| crystal | symmetry | case | functional | remark | result |
|---|---|---|---|---|---|
| Ag at the Σ17 (530)[001] STGB in bcc Mo | - | Γ = 1/0.87 atoms/nm² | r²SCAN | only its sign was checked against measurements | ΔW_sep per solute atom (Rice-Wang), solute at the most stable site of either fracture surface, negative for embrittlement -1.72 eV; W_sep(segregated) − W_sep(clean), solute at the lowest-energy site on either fracture surface -0.32 J/m² |
| formation of [VO2(C2O4)(H2O)]⁻ and H2O from [VO2(OH)2]⁻ and C2H2O4 in aqueous media | - | ligand, in any protonation state: oxalate | ωB97M-V/C-PCM//B3LYP-D4 with no outer waters | not checked against measurements, and ωB97M-V/SMD's mean absolute error on binding constants is 8.1 log units | log10 equilibrium constant (25 °C) 7.9 |
| NiAl(110) (clean surface) | - | full inhibitor layer of aniline (bound by aniline → C6H6N* + ½ H2), 0.92 nm² supercell, coverage of 4.3 molecules/nm² | rev-vdW-DF2//r²SCAN+rVV10 | r2SCAN+rVV10 missed its lab check on layers' densities and losses | mean energy of reaction per molecule -0.56 eV; reaction energy of putting back the most weakly held molecule -0.58 eV |
| one O2 molecule on free-standing monolayer 1H-MoS2 with one S vacancy in the upper face | - | in its physisorption well on the upper side | rev-vdW-DF2 on r²SCAN+rVV10 geometries | the molecule can also react with the sheet | net magnetic moment 2 Bohr magnetons |
| quartz (SiO2) | P3221 | Cd substitutional on Si, M_tot = 1 μ_B at q = +1, M_tot = 0 μ_B at q = 0 | DD-r²SCAN | it has rearranged away from the named sites; the same atoms are lower as another defect; such barriers missed their lab check, and real ones can be far lower | activation barrier for capture of a hole at charge 0, Marcus model 0.38 eV |
| self-trapped holes (a peroxide at charge +2) in amorphous In-Ga-Zn oxide (In:Ga:Zn = 3:1:2) | - | mean over sites at the top of the valence band, Fermi level at the conduction band minimum, against the perfect film | r²SCAN | a learned potential made the glass; not checked against measurements, and a related check on crystals missed | energy of formation for charge state +2 2.24 eV |
| atomic N adsorbed on hydroxylated anatase TiO2(001), with 4.7 terminal OH per nm² | - | 0.78 adsorbates per nm² | HSE06-D3//r²SCAN+rVV10 | not checked against measurements; the real surface's reconstruction is left out; at best metastable, as a reacted form is lower in r2SCAN+rVV10; a bond of the surface opens | adsorbate binding energy Eb (more negative = stronger binding) -1.38 eV; binding energy relative to ½ N2 (negative = more stable than ½ N2) 3.53 eV |
| aminated monoclinic HfO2(001), with 3.8 bridging NH2 and 3.8 bridging OH per nm² | - | reaction N-H* + Hf(NMe2)4 → N-Hf(NMe2)3* + HNMe2 (first ligand exchange), 1.06 nm² simulation cell | HSE06-D3(BJ)//r²SCAN+rVV10 | not checked against measurements | pre-reaction adsorption energy, negative when bound -1.67 eV; ΔE_rxn from the separated reactants to the separated products -1.39 eV; E(separated products, best site found) − E(separated reactants) -1.53 eV; reaction energy from separated reactants to adsorbed products, before desorption -1.77 eV; energy of desorption of the gaseous product 0.38 eV |
| amorphous SiBCN (hydrogen content 8 at.%, cell composition Si28B24N54C8H10) | - | reaction Si-N + H2O → Si-OH + H-N of one molecule with one Si-N bond, at one 1.81 Å bond picked for a low product, with the attacked Si bonded to 4 N, and the leaving N to 2 B and 1 Si at angles of 98° and 110° to the bond | PBE0-D3(BJ) on r²SCAN+rVV10 geometries | the same calculation in r2SCAN+rVV10 missed its lab check on reaction energies; the glass is a bond-switching model; this glass's gap and easiest reactions may be those of defects; the molecule splits at another bond first | overall reaction energy from the free gas molecule and guest-free glass to the product (negative if downhill) -3.14 eV |
| amorphous WO3 with 4.1 × 10¹⁴ OH/cm² (model of W native oxide) | - | reaction O-H* + Hf(NMe2)4 → O-Hf(NMe2)3* + HNMe2 (Hf(NMe2)4 = tetrakis(dimethylamido)hafnium) at a full inhibitor layer of (dimethylamino)trimethylsilane (bound by SiMe3(NMe2) + H* → SiC3H9* + C2H7N; 2.7 per nm²), at a gas pressure of 10 Pa, in a 1.46 nm² simulation cell | transition-state theory on optB88-vdW//r²SCAN+rVV10 | not checked against measurements; a surface atom is drawn up, over an unknown barrier; from a constrained structure, not a true saddle; one patch of a glass that a learned potential made; the true top may be higher; with estimated vibrations | lg(r_net / s⁻¹) per site, competing pathways excluded, T = 150 °C -33.9; lg(r_net / s⁻¹) per site, competing pathways excluded, T = 250 °C -28.4; lg(r_net / s⁻¹) per site, competing pathways excluded, T = 350 °C -24.7 |
| amorphous-phase InGaZnO4 | - | O atom (bonded to 2 In, 1 Ga and 1 Zn; 3.33 Å from the defect) at interstitial H (charge -1; as H on metal; nearest metals Zn at 1.6 Å, Zn at 1.8 Å, In at 2.7 Å, In at 2.7 Å and Zn at 3.2 Å) | LAK on r²SCAN geometries | such values missed their lab check; a learned potential made the glass; usually not the lowest form at this charge; includes a lasting rearrangement of the glass | ¹⁷O quadrupolar coupling constant C_Q 1.89 MHz |
| the reaction cyclo[C(CH2CH3)(SiCl)CHCHCHCH]* → cyclo[C(CH2CH3)(Si)CHCHCHCH]* + Cl* on Ru/Si-terminated CsCl-type RuSi(110) | - | - | rev-vdW-DF2 | not checked against measurements | energy of reaction with all species adsorbed separately 0.69 eV |